Computed values

lacroixite (NaAlPO4F), absolute temperature 600 K
functional: DFT (r2SCAN)
κ_lat: 3.3 W/(m K)
monoisotopic lattice thermal conductivity: 3.3 W/(m K)
lattice thermal conductivity of a polycrystal with 100 nm grains: 3.0 W/(m K)
phonon thermal diffusivity: 0.95 mm²/s
volumetric heat capacity at constant volume: 3.53 MJ/(m³ K)
Cv-weighted anharmonic phonon linewidth as % of frequency: 5.5

AgMgRhF6 (P-31c), at 300 K
functional: DFT (r2SCAN)
κL along a: 2.6 W/(m K)
κL along b: 2.6 W/(m K)
phonon thermal conductivity parallel to c: 1.1 W/(m K)

Cr5RbS8 (C2/m, no. 12), absolute temperature 600 K
functional: DFT (r2SCAN)
κL along a: 1.7 W/(m K)
κL along b: 5.2 W/(m K)
phonon thermal conductivity parallel to c: 1.4 W/(m K)

TlSbTe2 (R-3m), at 300 K
functional: r2SCAN+rVV10
κL along a: 1.2 W/(m K)
κL along b: 1.2 W/(m K)
phonon thermal conductivity parallel to c: 0.92 W/(m K)
experiment: thermal conductivity = 0.6 W/(m K) (α-NaFeO2 type, lattice part)

Ga2BaGe2O8 (P21/c, no. 14), absolute temperature 300 K
functional: DFT (r2SCAN)
κL along a: 2.4 W/(m K)
κL along b: 2.4 W/(m K)
phonon thermal conductivity parallel to c: 2.4 W/(m K)

NiSiO3 (C2/c, no. 15), absolute temperature 600 K
functional: r2SCAN+U
κ_lat: 3.1 W/(m K)
monoisotopic lattice thermal conductivity: 3.1 W/(m K)
lattice thermal conductivity of a polycrystal with 100 nm grains: 2.7 W/(m K)
phonon thermal diffusivity: 0.92 mm²/s
volumetric heat capacity at constant volume: 3.38 MJ/(m³ K)
Cv-weighted anharmonic phonon linewidth as % of frequency: 4.0

Sr2CoN2 (I4/mmm), at 600 K
functional: DFT (r2SCAN)
κL along a: 3.1 W/(m K)
κL along b: 3.1 W/(m K)
phonon thermal conductivity parallel to c: 4.6 W/(m K)

CaGe2O5 (Pbam, no. 55), absolute temperature 600 K
functional: DFT (r2SCAN)
κL along a: 3.8 W/(m K)
κL along b: 5.9 W/(m K)
phonon thermal conductivity parallel to c: 5.9 W/(m K)

Dy3WO9B (P63, no. 173), absolute temperature 300 K
functional: DFT (r2SCAN)
κL along a: 2.4 W/(m K)
κL along b: 2.4 W/(m K)
phonon thermal conductivity parallel to c: 3.3 W/(m K)

Cr8FeZn3S16 (R3m, no. 160), absolute temperature 600 K
functional: DFT (r2SCAN)
κL along a: 6.5 W/(m K)
κL along b: 6.5 W/(m K)
phonon thermal conductivity parallel to c: 7.5 W/(m K)

InBaIO6 (P312, no. 149), absolute temperature 300 K
functional: DFT (r2SCAN)
κ_lat: 4.2 W/(m K)
monoisotopic lattice thermal conductivity: 4.2 W/(m K)
lattice thermal conductivity of a polycrystal with 100 nm grains: 3.1 W/(m K)
phonon thermal diffusivity: 2.1 mm²/s
volumetric heat capacity at constant volume: 1.95 MJ/(m³ K)
Cv-weighted anharmonic phonon linewidth as % of frequency: 1.5

YAu2(SO4)4 (C2/m), at 300 K
functional: DFT (r2SCAN)
κL along a: 1.8 W/(m K)
κL along b: 2.9 W/(m K)
phonon thermal conductivity parallel to c: 1.4 W/(m K)

RhMnTiGe (F-43m, no. 216), absolute temperature 300 K
functional: DFT (r2SCAN)
κ_lat: 18 W/(m K)
monoisotopic lattice thermal conductivity: 19 W/(m K)
lattice thermal conductivity of a polycrystal with 100 nm grains: 12 W/(m K)
phonon thermal diffusivity: 6.1 mm²/s
volumetric heat capacity at constant volume: 2.87 MJ/(m³ K)
Cv-weighted anharmonic phonon linewidth as % of frequency: 0.34

TiCrZnS4 (Imma, no. 74), absolute temperature 600 K
functional: DFT (r2SCAN)
κ_lat: 5.3 W/(m K)
monoisotopic lattice thermal conductivity: 5.3 W/(m K)
lattice thermal conductivity of a polycrystal with 100 nm grains: 3.1 W/(m K)
phonon thermal diffusivity: 2.4 mm²/s
volumetric heat capacity at constant volume: 2.19 MJ/(m³ K)
Cv-weighted anharmonic phonon linewidth as % of frequency: 2.7

GeTeSe (P1, no. 1), absolute temperature 300 K
functional: r2SCAN+rVV10
κ_lat: 2.3 W/(m K)
monoisotopic lattice thermal conductivity: 2.4 W/(m K)
lattice thermal conductivity of a polycrystal with 100 nm grains: 1.8 W/(m K)
phonon thermal diffusivity: 1.8 mm²/s
volumetric heat capacity at constant volume: 1.28 MJ/(m³ K)
Cv-weighted anharmonic phonon linewidth as % of frequency: 1.6

GdZnPO (R-3m), at 600 K
functional: DFT (r2SCAN)
κ_lat: 4.0 W/(m K)
monoisotopic lattice thermal conductivity: 4.0 W/(m K)
lattice thermal conductivity of a polycrystal with 100 nm grains: 2.7 W/(m K)
phonon thermal diffusivity: 1.7 mm²/s
volumetric heat capacity at constant volume: 2.38 MJ/(m³ K)
Cv-weighted anharmonic phonon linewidth as % of frequency: 4.1

SmRbS2 (R-3m, no. 166), absolute temperature 300 K
functional: r2SCAN+rVV10
κL along a: 4.7 W/(m K)
κL along b: 4.7 W/(m K)
phonon thermal conductivity parallel to c: 2.7 W/(m K)

Fe2CaSi4O12 (C2, no. 5), absolute temperature 300 K
functional: r2SCAN+U
κL along a: 5.0 W/(m K)
κL along b: 4.7 W/(m K)
phonon thermal conductivity parallel to c: 6.7 W/(m K)

Cs4CuAgAs2 (C2/m), at 300 K
functional: r2SCAN+rVV10
κL along a: 0.67 W/(m K)
κL along b: 0.68 W/(m K)
phonon thermal conductivity parallel to c: 0.75 W/(m K)

Ba3LaInS6 (R-3c), at 600 K
functional: r2SCAN+rVV10
κ_lat: 1.0 W/(m K)
monoisotopic lattice thermal conductivity: 1.0 W/(m K)
lattice thermal conductivity of a polycrystal with 100 nm grains: 0.87 W/(m K)
phonon thermal diffusivity: 0.70 mm²/s
volumetric heat capacity at constant volume: 1.49 MJ/(m³ K)
Cv-weighted anharmonic phonon linewidth as % of frequency: 6.4

NiNd2BaO5 (Immm, no. 71), absolute temperature 300 K
functional: r2SCAN+U
κ_lat: 2.1 W/(m K)
monoisotopic lattice thermal conductivity: 2.1 W/(m K)
lattice thermal conductivity of a polycrystal with 100 nm grains: 1.9 W/(m K)
phonon thermal diffusivity: 0.89 mm²/s
volumetric heat capacity at constant volume: 2.37 MJ/(m³ K)
Cv-weighted anharmonic phonon linewidth as % of frequency: 7.1

MgPSeS2 (C2/m, no. 12), absolute temperature 600 K
functional: r2SCAN+rVV10
κ_lat: 2.9 W/(m K)
monoisotopic lattice thermal conductivity: 2.9 W/(m K)
lattice thermal conductivity of a polycrystal with 100 nm grains: 2.1 W/(m K)
phonon thermal diffusivity: 1.6 mm²/s
volumetric heat capacity at constant volume: 1.80 MJ/(m³ K)
Cv-weighted anharmonic phonon linewidth as % of frequency: 3.3

CaCrO4 (I41/a), at 600 K
functional: DFT (r2SCAN)
κL along a: 2.2 W/(m K)
κL along b: 2.2 W/(m K)
phonon thermal conductivity parallel to c: 1.6 W/(m K)

ScSbO4 (P21/c, no. 14), absolute temperature 300 K
functional: DFT (r2SCAN)
κL along a: 20 W/(m K)
κL along b: 20 W/(m K)
phonon thermal conductivity parallel to c: 24 W/(m K)

ScLu3O6 (R-3, no. 148), absolute temperature 300 K
functional: DFT (r2SCAN)
κ_lat: 13 W/(m K)
monoisotopic lattice thermal conductivity: 13 W/(m K)
lattice thermal conductivity of a polycrystal with 100 nm grains: 5.8 W/(m K)
phonon thermal diffusivity: 5.3 mm²/s
volumetric heat capacity at constant volume: 2.46 MJ/(m³ K)
Cv-weighted anharmonic phonon linewidth as % of frequency: 1.4

CrPSe2S2 (C2/m, no. 12), absolute temperature 300 K
functional: r2SCAN+rVV10
κL along a: 12 W/(m K)
κL along b: 8.6 W/(m K)
phonon thermal conductivity parallel to c: 1.7 W/(m K)

B-Gd2O3, absolute temperature 300 K
functional: DFT (r2SCAN)
κL along a: 3.1 W/(m K)
κL along b: 3.2 W/(m K)
phonon thermal conductivity parallel to c: 2.4 W/(m K)
experiment: Gd2O3 (Ia-3): thermal conductivity = 0.1 W/(cm K), or 10 W/(m K)

CuAu-type GaInAs2, absolute temperature 600 K
functional: r2SCAN+rVV10
κ_lat: 9.1 W/(m K)
monoisotopic lattice thermal conductivity: 9.1 W/(m K)
lattice thermal conductivity of a polycrystal with 100 nm grains: 4.8 W/(m K)
phonon thermal diffusivity: 5.6 mm²/s
volumetric heat capacity at constant volume: 1.62 MJ/(m³ K)
Cv-weighted anharmonic phonon linewidth as % of frequency: 1.9

TiLaSbO6 (P312, no. 149), absolute temperature 600 K
functional: DFT (r2SCAN)
κ_lat: 2.7 W/(m K)
monoisotopic lattice thermal conductivity: 2.7 W/(m K)
lattice thermal conductivity of a polycrystal with 100 nm grains: 2.3 W/(m K)
phonon thermal diffusivity: 0.94 mm²/s
volumetric heat capacity at constant volume: 2.81 MJ/(m³ K)
Cv-weighted anharmonic phonon linewidth as % of frequency: 4.5

CrGa2NiO6 (C2/c, no. 15), absolute temperature 300 K
functional: r2SCAN+U
κ_lat: 18 W/(m K)
monoisotopic lattice thermal conductivity: 18 W/(m K)
lattice thermal conductivity of a polycrystal with 100 nm grains: 8.5 W/(m K)
phonon thermal diffusivity: 6.2 mm²/s
volumetric heat capacity at constant volume: 2.93 MJ/(m³ K)
Cv-weighted anharmonic phonon linewidth as % of frequency: 0.91

Cd2Sn2Sb3P (C2), at 300 K
functional: r2SCAN+rVV10
κ_lat: 4.4 W/(m K)
monoisotopic lattice thermal conductivity: 4.4 W/(m K)
lattice thermal conductivity of a polycrystal with 100 nm grains: 2.0 W/(m K)
phonon thermal diffusivity: 3.5 mm²/s
volumetric heat capacity at constant volume: 1.24 MJ/(m³ K)
Cv-weighted anharmonic phonon linewidth as % of frequency: 1.6

Y2CaTe4 (Imma, no. 74), absolute temperature 300 K
functional: r2SCAN+rVV10
κ_lat: 3.5 W/(m K)
monoisotopic lattice thermal conductivity: 3.6 W/(m K)
lattice thermal conductivity of a polycrystal with 100 nm grains: 2.2 W/(m K)
phonon thermal diffusivity: 3.0 mm²/s
volumetric heat capacity at constant volume: 1.18 MJ/(m³ K)
Cv-weighted anharmonic phonon linewidth as % of frequency: 1.1